First-principles data

Calculations on NbCl5 adsorbed on bare NiAl(110) (coverage 1.08 per nm², intact) with rev-vdW-DF2 yield a minimum Nb-Ni distance between adsorbate Nb and surface Ni of 2.45 Å.